Calculated properties

GGA-PBEsol run on SrZrPt4 [F-43m], -0.75% biaxial strain in the (110) plane finished: mean density of states in a window of roughly ±0.2 eV centred on EF = 0.478 states/eV per atom, E(ε) − E(0) = 1.706 meV per atom, mean in-plane normal stress in the tension-positive convention = -2.083 GPa
WC run on VGa3 [Pm-3n, cubic], at 15 gigapascals (remark: not the ground state) finished: mean density of states in a window of roughly ±0.2 eV centred on EF = 0.810 states/eV per atom, spin polarization around the Fermi energy = 60.21 %, largest on-site spin moment = 0.449 μ_B
GGA-PBEsol run on BaAu5 [P6/mmm, hexagonal], +1.5% strain applied along the [1-100] axis (remark: doubtful: the k-mesh, or the interpolation on it, may be too coarse) finished: mean density of states in a window of roughly ±0.2 eV centred on EF = 0.440 states/eV per atom
RPBE run on NiPb3P4 [I-42m, tetragonal] finished: mean density of states in a window of roughly ±0.2 eV centred on EF = 0.282 states/eV per atom
PW91 run on CuGaSi [F-43m, cubic] finished: mean density of states in a window of roughly ±0.2 eV centred on EF = 0.276 states/eV per atom, Fermi-surface average of vF = 9.058 10⁵ m/s
rev-vdW-DF2 run on WC-type NbN, biaxial ε∥ = +2.25%, (0001) plane finished: mean density of states in a window of roughly ±0.2 eV centred on EF = 0.133 states/eV per atom, E(ε) − E(0) = 23.96 meV per atom, mean in-plane normal stress in the tension-positive convention = 15.08 GPa
rev-vdW-DF2 run on MnVN2Br2 [P-6m2, hexagonal] finished: mean density of states in a window of roughly ±0.2 eV centred on EF = 0.489 states/eV per atom, spin polarization around the Fermi energy = 32.96 %, largest on-site spin moment = 4.193 μ_B
SCAN run on B2 FeCo [Pm-3m] finished: mean density of states in a window of roughly ±0.2 eV centred on EF = 0.387 states/eV per atom, Fermi-surface average of vF = 6.143 10⁵ m/s, spin polarization around the Fermi energy = -32.40 %, largest on-site spin moment = 2.960 μ_B; vs experimental value: ordered moment = 3 μB (B2, for Fe, ordered alloy, approximate value, polarised neutron diffraction)
GGA-PBE run on Ni3Cu3Sn2 [R3m, rhombohedral] finished: mean density of states in a window of roughly ±0.2 eV centred on EF = 0.476 states/eV per atom
DFT-LDA run on CSi3 [P3m1, trigonal] finished: mean density of states in a window of roughly ±0.2 eV centred on EF = 0.233 states/eV per atom, Fermi-surface average of vF = 5.665 10⁵ m/s
r²SCAN run on InAuSb2 [R3m, rhombohedral], using the InGaSb2 cell parameters finished: mean density of states in a window of roughly ±0.2 eV centred on EF = 0.629 states/eV per atom, Fermi-surface average of vF = 5.998 10⁵ m/s
LAK run on Pd3Cu3Sn2 [R-3m, rhombohedral], at 16 gigapascals finished: mean density of states in a window of roughly ±0.2 eV centred on EF = 0.247 states/eV per atom